M-phase (P21/c) Hf0.5Zr0.5O2 (011) film with 8 layers of metal ions and vacuum on both sides, Hf and Zr in alternate planes, at +1.5% biaxial strain, bare
functional: r²SCAN+rVV10
remark: not checked against measurements
effective coordination number (ECN) in cation layer 7, counting from the face with higher E_vac: 6.3
effective coordination number (ECN) in cation layer 8, counting from the face with higher E_vac: 5.2